Compound  System  Theory  Remark  Result
atomic I adsorbed on Al-terminated θ-CuAl2(001) precovered with 6.8 CH3 per nm²  lateral cell area: 1.46 nm²  r²SCAN+rVV10//rev-vdW-DF2  the same calculation in rev-vdW-DF2 missed its lab check on clean surfaces; the surface itself rearranges; the layer rearranges into a higher form than its reference, and a lower one may exist  energy of adsorption (negative = exothermic) -2.72 eV; shift in adsorption energy vs. the clean surface (positive if weaker) 0.26 eV
RuOF4 on CH3/Ru(0001) at a precoverage of 5.9 CH3/nm²  lateral cell area: 1.02 nm²  r²SCAN+rVV10//rev-vdW-DF2  the same calculation in rev-vdW-DF2 missed its lab check on clean surfaces  energy of adsorption (negative = exothermic) -5.01 eV; shift in adsorption energy vs. the clean surface (positive if weaker) 0.39 eV
H2 adsorbed on Ir(211) precovered with 9.1 O per nm²  1.09 nm² cell  r²SCAN+rVV10//rev-vdW-DF2  the same calculation in rev-vdW-DF2 missed its lab check on clean surfaces; a pose with a barely broken bond is lower; an adsorbed state may be short-lived; the layer has a lower arrangement that the search missed; the search may have missed a lower arrangement of the layer  energy of adsorption (negative = exothermic) -0.09 eV
BCl3 on the bare ZrN(100) surface  associative (non-dissociative) adsorption at 0.73 nm⁻²  r²SCAN+rVV10  this method missed its lab check  adsorption energy, defined as E(adsorbate/surface) − E(surface) − E(free adsorbate) -3.08 eV
GaMe3 adsorbed on Si(111), with one OH on each top Si atom  associative (non-dissociative) adsorption at 0.87 nm⁻²  rev-vdW-DF2//r²SCAN+rVV10  not checked against measurements; an idealized termination  adsorption energy, defined as E(adsorbate/surface) − E(surface) − E(free adsorbate) -0.64 eV
SiHCl3 on CH3-covered, Si-terminated TaSi2(10-12) (CH3 coverage 7.9 nm⁻²)  lateral cell area: 1.53 nm²  RPBE//rev-vdW-DF2  the same calculation in rev-vdW-DF2 missed its lab check on clean surfaces; the surface itself rearranges; the layer has a lower arrangement that the search missed  energy of adsorption (negative = exothermic) 0.13 eV
MoCp2Cl2 adsorbed on Mo(110) precovered with 9.1 NH per nm²  lateral cell area: 1.75 nm²  rev-vdW-DF2  this method missed its lab check on clean surfaces; the layer rearranges into a higher form than its reference, and a lower one may exist; an adsorbed state may be short-lived; the layer has a lower arrangement that the search missed  energy of adsorption (negative = exothermic) -1.55 eV
HNMe2 adsorbed on bare Re(0001)  coverage 0.95 per nm², intact  rev-vdW-DF2  the same calculation in r2SCAN+rVV10 missed its lab check  adsorption energy, defined as E(adsorbate/surface) − E(surface) − E(free adsorbate) -1.34 eV
AsH3 adsorbed on chlorinated rutile TiO2(110), with 2.6 terminal Cl and 2.6 bridging Cl per nm²  coverage 0.87 per nm², intact  RPBE-D3//r²SCAN+rVV10  not checked against measurements; depends on the slab's thickness  adsorption energy, defined as E(adsorbate/surface) − E(surface) − E(free adsorbate) -0.72 eV
pyridine adsorbed on hydroxylated monoclinic ZrO2(001), with 7.5 bridging OH per nm²  associative (non-dissociative) adsorption at 0.93 nm⁻²  HSE06-D3//r²SCAN+rVV10  not checked against measurements  adsorption energy, defined as E(adsorbate/surface) − E(surface) − E(free adsorbate) -1.09 eV
MeOH adsorbed on AlN(10-10), with one F on each top Al and one H on each top N  associative (non-dissociative) adsorption at 1.08 nm⁻²  HSE06-D3//r²SCAN+rVV10  not checked against measurements  adsorption energy, defined as E(adsorbate/surface) − E(surface) − E(free adsorbate) -0.74 eV
HI on CH2CHCH2/Rh(111) at a precoverage of 3.0 CH2CHCH2/nm²  lateral cell area: 1.01 nm²  rev-vdW-DF2  this method missed its lab check on clean surfaces; an adsorbed state may be short-lived  energy of adsorption (negative = exothermic) -0.63 eV; shift in adsorption energy vs. the clean surface (positive if weaker) 0.13 eV
SiH3Cl adsorbed on Si-terminated C54-TiSi2(111) precovered with 3.9 (Cp) per nm²  lateral cell area: 1.82 nm²  rev-vdW-DF2  this method missed its lab check on clean surfaces; the layer has a lower arrangement that the search missed  energy of adsorption (negative = exothermic) -0.39 eV
N(CH3)3 adsorbed on Al-terminated NiAl(100)  -  rev-vdW-DF2  this method missed its lab check  energy of adsorption (negative = exothermic) -1.19 eV; E_f [CH4(g)/NH3(g)/H2(g) reference] 1.43 eV
MoCl5 on clean hexagonal La2O3(0001)  associative (non-dissociative) adsorption at 0.83 nm⁻²  HSE06-D3//r²SCAN+rVV10  not checked against measurements  adsorption energy, defined as E(adsorbate/surface) − E(surface) − E(free adsorbate) -4.06 eV
Mo(PF3)6 adsorbed on Mo/Si-terminated tetragonal MoSi2(110)  -  rev-vdW-DF2  this method missed its lab check  energy of adsorption (negative = exothermic) -0.57 eV; formation energy relative to Mo(s), HF(g), PH3(g) and H2(g) -12.03 eV
Si-terminated HfSi(210) slab with SiF3CH3 adsorbed (bulk axes b < c < a)  -  r²SCAN+rVV10//rev-vdW-DF2  the same calculation in rev-vdW-DF2 missed its lab check  energy of adsorption (negative = exothermic) -0.69 eV; formation energy relative to CH4(g), SiH4(g), HF(g) and H2(g) -4.80 eV
I adatom on I-precovered (6.7 per nm²), Si-terminated Mo3Si(110)  lateral cell area: 1.35 nm²  r²SCAN+rVV10//rev-vdW-DF2  the same calculation in rev-vdW-DF2 missed its lab check on clean surfaces  energy of adsorption (negative = exothermic) -1.48 eV; shift in adsorption energy vs. the clean surface (positive if weaker) 1.07 eV
O2 on GaN(0001) whose topmost Ga atoms carry H at 75% occupancy  associative (non-dissociative) adsorption at 0.95 nm⁻²  ωB97M-V//r²SCAN+rVV10  not checked against measurements; the slab has an unscreened polarization field; at best metastable, as a reacted form is lower in r2SCAN+rVV10  adsorption energy, defined as E(adsorbate/surface) − E(surface) − E(free adsorbate) -0.30 eV
pyridine adsorbed on diamond(111), with one H on each top C atom  coverage 1.14 per nm², intact  rev-vdW-DF2//r²SCAN+rVV10  not checked against measurements  adsorption energy, defined as E(adsorbate/surface) − E(surface) − E(free adsorbate) -0.35 eV
RuO4 adsorbed on the clean β-Si3N4(0001) surface  associative (non-dissociative) adsorption at 0.67 nm⁻²  RPBE-D3//r²SCAN+rVV10  not checked against measurements; not fully relaxed; the surface is metastable, as it has a lower form  adsorption energy, defined as E(adsorbate/surface) − E(surface) − E(free adsorbate) -5.06 eV
SiH3N(CH3)2 adsorbed on Si-terminated NbSi2(10-12) precovered with 5.2 I per nm²  1.53 nm² cell  rev-vdW-DF2  this method missed its lab check on clean surfaces; an adsorbed state may be short-lived  energy of adsorption (negative = exothermic) -0.75 eV
SiH3Cl adsorbed on (112)-oriented, Si-terminated tetragonal WSi2 after prior adsorption of 8.0 Cl atoms/nm²  lateral cell area: 1.24 nm²  RPBE//rev-vdW-DF2  the same calculation in rev-vdW-DF2 missed its lab check on clean surfaces; the surface itself rearranges; the layer has a lower arrangement that the search missed; may include a further rebuilding of the surface  energy of adsorption (negative = exothermic) 0.57 eV; shift in adsorption energy vs. the clean surface (positive if weaker) 0.42 eV
AlCl3 on CO-covered, Al-terminated RuAl(100) (CO coverage 11.2 nm⁻²)  lateral cell area: 1.07 nm²  r²SCAN+rVV10//rev-vdW-DF2  the same calculation in rev-vdW-DF2 missed its lab check on clean surfaces; it may split as it lands  energy of adsorption (negative = exothermic) -0.34 eV